DFT results

Compound; Space group; Case; Functional; Remark; Result
gas-phase addition pathway from MoO2Br2 + BCl3 to MoO(BCl2O)Br2Cl; -; -; transition-state theory with Eckart tunneling on ωB97M-V//ωB97X-D3(BJ); "not checked against measurements; may be far slower at low pressure"; "log₁₀ of the rate coefficient in cm³ molecule⁻¹ s⁻¹ at 100 °C in the high-pressure limit -17.2; log₁₀ of the rate coefficient in cm³ molecule⁻¹ s⁻¹ at 200 °C in the high-pressure limit -16.8; log₁₀ of the rate coefficient in cm³ molecule⁻¹ s⁻¹ at 300 °C in the high-pressure limit -16.6; log₁₀ of the rate coefficient in cm³ molecule⁻¹ s⁻¹ at 400 °C in the high-pressure limit -16.4"
molybdenum at the [1-10] tilt Σ11 (113) symmetric coincidence-site-lattice grain boundary in FCC Rh; -; one solute atom per 0.84 nm²; RPBE; only its sign in r2SCAN was checked against measurements; change in Griffith work of interfacial separation per solute atom (Rice-Wang, negative if embrittling), solute kept at the site where cleavage finds it 0.14 eV
ZrSi2; Cmcm; r2SCAN structure, axes c < a < b; r2SCAN+SOC + Boltzmann transport with a constant mean free path; "the same calculation in r2SCAN missed its lab check; so anisotropic that a polycrystal's value can lie far from the mean"; "effective carrier density derived from the magnitude of the averaged Hall coefficient at 295 K 0.427 ×10²² cm⁻³; μ_Hall/ℓ (T = 295 K, MFP ℓ in nm) 6.05 cm²/(V s)"
gaseous BFBr2; -; name: dibromofluoroborane; ωB97X-D3(BJ); -; "harmonic frequency ω_1 (of 6 modes, lowest first) 170 cm-1; harmonic frequency ω_2 (of 6 modes, lowest first) 302 cm-1; harmonic frequency ω_3 (of 6 modes, lowest first) 429 cm-1; harmonic frequency ω_4 (of 6 modes, lowest first) 475 cm-1; harmonic frequency ω_5 (of 6 modes, lowest first) 893 cm-1; harmonic frequency ω_6 (of 6 modes, lowest first) 1329 cm-1"
dissociative attachment of a free electron to CrOBr3 (gas phase, products CrOBr2⁻ and Br); -; -; ωB97M-V//ωB97X-D3(BJ); "not checked against measurements; unsure, as CCSD(T) disagrees"; thermodynamic threshold (T = 0 K) -1.85 eV
interstitial H in the near-interface region of the Al2O3/Al0.25Ga0.75N(0001) system; -; 1.4 Å into the amorphous Al2O3 from interface 1, the Ga face, (0001), of Al0.25Ga0.75N against Al2O3, bonded to 1 H at charge +1, bonded to 1 Al + 1 Ga at charge -1; HSE06; "one site in one model; a metastable level; the defect moves or rebonds away from this site; this method missed its lab check"; "defect transition level (+1/0) above EV of Al0.25Ga0.75N 3.22 eV; conduction band minimum of Al0.25Ga0.75N minus the (+1/0) charge transition level 0.49 eV; thermodynamic transition level ε(+1/0) relative to the valence band maximum of amorphous Al2O3 3.56 eV; EC − Et (+1/0, a-Al2O3) 1.87 eV"
gaseous PtOCl⁺; -; triplet, cation of: chlorooxoplatinum; ωB97X-D3(BJ); -; "d(Pt–O) 1.696 Å; d(Pt–Cl) 2.141 Å; angle subtended at Pt by Cl and O 117 degrees"
O-site vacancy in a low-density amorphous InGaZnO4 model (4.75 g/cm³); -; mean over samples; HSE06 + transition-state theory with r2SCAN prefactors; "a learned potential made the glass; not checked against measurements"; "lg(D / cm² s⁻¹) at 100 °C, Fermi level at EC, with trapping at charge 0 -28.0; lg(D / cm² s⁻¹) at 200 °C, Fermi level at EC, with trapping at charge 0 -22.3; lg(D / cm² s⁻¹) at 300 °C, Fermi level at EC, with trapping at charge 0 -18.5; lg(D / cm² s⁻¹) at 400 °C, Fermi level at EC, with trapping at charge 0 -15.9"
low-cristobalite SiO2 (101) facet terminated by single silanols at 4.9/nm²; -; "C atom (in C4H13N2OSn; bonded to 3 H and N; one of 4 alike) of the adsorbed product of the step O-Sn(NMe2)3* + H2O → O-Sn(NMe2)2(OH)* + HNMe2 (earlier: Sn(NMe2)4 binds at O-H and loses NMe2 as HNMe2), coverage 0.61 per nm²"; HSE06 ΔSCF on r2SCAN+rVV10 geometries; "its lab check passed, but had no case like this; the product may have lower forms"; C 1s XPS peak position on a binding-energy scale zeroed at the adsorbate-free surface's vacuum level and calibrated with one measured line 291.26 eV
Ru2Al3; I4/mmm; F trapped at a vacancy of Al, the lowest of the inequivalent Al sites, F next to 4 Al and 1 Ru; r²SCAN; -; "q_Bader(F) -0.92 e; V_Bader(F) 10.0 Å^3"
a-In2O3; -; "O atom (bonded to 3 In; 3.23 Å from the defect) at an O vacancy (charge 0; the missing O was bonded to 4 In; nearest metals In at 1.6 Å, In at 1.8 Å, In at 2.4 Å, In at 2.5 Å and In at 3.7 Å)"; HSE06 on r2SCAN geometries; "such values missed their lab check; a learned potential made the glass"; ¹⁷O quadrupole coupling C_Q (eQV_zz/h) 5.79 MHz
2H-WS2; #194; substitutional antimony on the tungsten site, with the pure elements as reservoirs; r2SCAN+rVV10 with HSE06 band edges; not checked against measurements; "ΔHf (EF = E_VBM + Eg/2) 5.43 eV; most stable charge state with the Fermi level at midgap -1 e"
amorphous Al2O3 layer on beta-Ga2O3(-201); -; "Ga atom (bonded to 4 O at 1.77 to 2.08 Å; 5.0 Å from the defect's centre; 0.1 Å into the β-Ga2O3 from the interface) at an O vacancy with added H (charge +3; 4.6 Å into the β-Ga2O3 from the interface) in a stack"; r2SCAN ΔSCF on HSE06 geometries; "atoms' shifts narrowly missed their lab check; one small model of the interface; the glass has partly ordered; includes a wider rearrangement of the stack; atoms move off their sites; the passivant doesn't stay bonded at the defect"; defect-induced shift in the Ga 2p binding energy of the same atom 1.31 eV
a-Si3N4 with 4.3 F/nm² and 4.3 NH/nm²; -; Mo(CO)6 adsorbed, 1.16 nm² cell; transition-state theory on optB88-vdW//r2SCAN+rVV10; "not checked against measurements; one patch of a glass that a learned potential made; the slab has a lower form"; "Arrhenius E_des for intact molecular desorption at 250 °C 0.61 eV; log10 of the molecular desorption rate constant in s⁻¹ at 150 °C 9.5; log10 of the molecular desorption rate constant in s⁻¹ at 250 °C 10.9; log10 of the molecular desorption rate constant in s⁻¹ at 350 °C 11.8; log10 of the molecular desorption rate constant in s⁻¹ at 450 °C 12.5"
Na adatom on freestanding 1H-MoS2 (monolayer) with one Mo atom substituted by Re; -; at the transition state for passing through; r2SCAN+rVV10; -; "distance of the atom from the monolayer mid-plane 0.00 Å; QTAIM charge of Na 0.77 e; Hirshfeld magnetic moment of Na 0.03 μ_B; net spin moment 0 μ_B; minimum Na–Re separation 2.36 Å; minimum Na–S separation 2.36 Å"
SiH adsorbate on Ni(111); -; -; RPBE//rev-vdW-DF2; the same calculation in rev-vdW-DF2 missed its lab check; energy of formation from SiH4(g) and H2(g) -0.75 eV
MgO(100) (clean surface); -; "surface Mg atom (bonded to 5 O; 2.2 Å below the adsorbate-free surface's top heavy atom) beside intact adsorbed SiH2Cl2, coverage 0.71 per nm²"; r2SCAN+rVV10; a bond of the surface opens; "length of the shortest magnesium–oxygen bond 2.03 Å; longest Mg-O bond distance 2.07 Å"
O in place of one Al atom 2.1 Å below the Al/Ru-terminated RuAl(110) surface; -; O relaxes off the site; BEEF-vdW on rescaled rev-vdW-DF2 geometries; the same calculation in rev-vdW-DF2 missed its lab check on pure metals; "substitution energy of O for Al (O referenced to gas-phase H2O minus H2, Al to solid Al) 4.67 eV; seg. energy (ref. like site at depth 4.2 Å, negative favors this site) -0.08 eV"
H/Si(110) (H-capped everywhere but the reacting site); -; band of the bend of SiH bonded to three Si (6 modes per cell) at the reacting site after the step SiH2Cl2(g) → SiHCl2* + H* (at two bonded surface atoms (bare Si and bare Si)), 1.3 nm² cell; rev-vdW-DF2; the product may have lower forms; intensity-weighted mean harmonic frequency 611 cm-1
gas-phase reaction MoO2Cl2(OMe2) → MoO2Cl2 + Me2O; -; -; CCSD(T)//PBE0-D3(BJ); -; bond dissociation enthalpy, ΔH_298 50.6 kJ mol⁻¹
amorphous MoO3 with 4.1 OH/nm² (model of the native oxide on Mo); -; reaction pyridine → C5H5N(H)* (in which the surface's O-H bond parts, with what it took from the surface in brackets), 1.46 nm² cell, gas at 10 Pa; transition-state theory on r2SCAN+rVV10; "this method missed its lab check on sticking probabilities; no saddle was found; one patch of a glass that a learned potential made"; log10 of the forward rate per site in s⁻¹ at 250 °C, ignoring the reverse reaction 4.4
non-crystalline In-Ga oxide of metal composition In:Ga = 3:1; -; O atom (bonded to 3 In at 2.05 to 2.18 Å), defect-free, quenched sample 1; r2SCAN with semicore states; "such values missed their lab check; a learned potential made the glass"; ¹⁷O quadrupole coupling C_Q (eQV_zz/h) 5.96 MHz
bare W(110) surface; -; "reaction Mo(PhEt)2 → C16H19Mo* + H* (by C-H scission; Mo(PhEt)2 = bis(ethylbenzene)molybdenum) at a full inhibitor layer of butanal (bound by butanal → C4H7O* + ½ H2; 4.0 per nm²), less one molecule per cell,, 1.48 nm² cell, gas at 10 Pa"; transition-state theory on r2SCAN+rVV10; "not checked against measurements; with estimated vibrations"; "Arrhenius activation energy at 250 °C, relative to the adsorbed state 0.38 eV; log10 of the forward prefactor in s⁻¹ at 250 °C, with the adsorbed state as the initial state 11.6; log10(k/s⁻¹) from the adsorbed state at 250 °C 8.0; decadic logarithm of the reverse reaction rate constant, k in s⁻¹, at 250 °C 3.2; log10 of the fraction of impinging molecules that react at 250 °C -0.8"
O-deficient, Ba-doped monoclinic HfO2 (P21/c), 3.12% of cation sites holding Ba and 1.56% of O sites empty for charge neutrality; -; clamped to the polar phase's (001) plane at +3% biaxial strain, in its own lowest orientation, one quasi-random Hf31BaO63 cell; PBEsol; not checked against measurements; energy difference from the polar Pca2_1 film, E − E_film(Pca2_1) -102.6 meV per formula unit
an isolated pair of neutral Ti and Rh atoms; -; lowest electronic state found, relative to the separate atoms; scalar-relativistic r2SCAN; "not checked against measurements; r2SCAN's free Ti atom has a configuration that isn't the lowest in CCSD(T)"; "interatomic potential at 1.5 Å 1.961 eV; interatomic potential at 1.6 Å -1.422 eV; interatomic potential at 1.8 Å -4.156 eV"
gaseous SiCl3OCH(CH2N(CH3)2)(CH3); -; 10 Pa in 100 Pa of N2; unimolecular rate theory on PBE0-D3(BJ); "the same calculation in ωB97M-V missed its lab check on main-group rates; faster routes may be missing"; "log10 of the total unimolecular decomposition rate constant in s⁻¹ at 100 °C, one-step channels -17.1; log10 of the total unimolecular decomposition rate constant in s⁻¹ at 200 °C, one-step channels -10.4; log10 of the total unimolecular decomposition rate constant in s⁻¹ at 300 °C, one-step channels -6.1; log10 of the total unimolecular decomposition rate constant in s⁻¹ at 400 °C, one-step channels -2.7; decomposition temperature at a total one-step unimolecular rate of 0.01 s⁻¹ 420 °C"
the reaction OH* → H* + O* on Mo/N-terminated β-Mo2N(001); -; -; RPBE//rev-vdW-DF2; -; Ea from the adsorbed reactant 0.85 eV
loss of one H atom from adsorbed CH2C(O)CC(CH)O to the Mo(110) surface, leaving CH2C(O)CC(C)O* and H*; -; -; harmonic transition-state theory on r2SCAN+rVV10//rev-vdW-DF2; the same calculation in rev-vdW-DF2 missed its lab check on barriers; "log10(kf/s⁻¹) at 200 °C 4.4; log10(kf/s⁻¹) at 300 °C 5.8; log10(kf/s⁻¹) at 400 °C 6.9; log10 of the reverse reaction rate per site in s⁻¹ at unit coverages and 300 °C 1.6"
Ti substituting for Cu at the Σ5 (310)[001] symmetric tilt grain boundary in θ-CuAl2; -; one solute atom per 0.91 nm²; PBEsol; "not checked against measurements; a lower, rearranged form isn't counted"; Rice-Wang ΔW_sep per solute, most favorable free-surface site on either side of the fracture (< 0 embrittling) -0.28 eV
clean (100)-oriented TiN surface; -; "reaction MoCp2H2 → MoH2(C5H5)* + C5H5* (MoCp2H2 = bis(cyclopentadienyl)dihydridomolybdenum) at a full inhibitor layer of bis(dimethylamino)dimethylsilane (bound by SiMe2(NMe2)2 → SiC4H12N* + C2H6N*; 1.1 per nm²), 1.78 nm² cell"; optB88-vdW//r2SCAN+rVV10; not checked against measurements; "ETS relative to the separated reactants 1.52 eV; ΔE‡ shift of the TS level by the inhibitor (inhibited − uninhibited, best site on each) 3.47 eV; reaction energy from the separated reactants to the adsorbed products -0.11 eV"
non-crystalline Ga-Zn oxide of metal composition Ga:Zn = 1:2; -; "Zn atom (neighbours O at 1.85, 1.87 and 1.99 Å; nearest metal Zn at 3.08 Å; 4.14 Å from the defect) at an O vacancy (charge +1; the missing O was bonded to 4 Zn; nearest metals Zn at 1.8 Å, Zn at 2.2 Å, Zn at 2.2 Å, Zn at 2.5 Å and Zn at 3.3 Å)"; r²SCAN; "not checked against measurements; a learned potential made the glass; it may ionize in a larger cell; the isotropic part lacks core polarization; this form is never the stable one in HSE06"; "Fermi contact term a_iso for ⁶⁷Zn 22.2 MHz; principal ⁶⁷Zn hyperfine coupling constant of smallest magnitude 21.6 MHz; ⁶⁷Zn hyperfine coupling Ayy (intermediate-magnitude principal value) 22.1 MHz; ⁶⁷Zn hyperfine tensor eigenvalue of greatest magnitude 22.9 MHz"
zb-GaN with 6.25% of the cations replaced by Ca and 2.08% of the N sites left vacant for charge compensation; -; stress-free, one quasi-random Ga45Ca3N47 cell; HSE06 on r2SCAN+rVV10 geometries; not checked against measurements; "VBM position with the wurtzite VBM as zero, anion-aligned 0.14 eV; lowest unoccupied level relative to that of the wurtzite phase, aligned at the anions -0.62 eV"